First-principles data

G0W0 with the Bethe-Salpeter equation (from r2SCAN) gives Pr2Sn2O7 [Fd-3m] (remark: 4f levels left out) a computed optical band gap (G0W0-BSE) of 4.67 eV, a lowest zero-momentum exciton energy E_X (G0W0/BSE) of 4.67 eV and a computed excitonic binding energy entering the optical bandgap of 0.25 eV.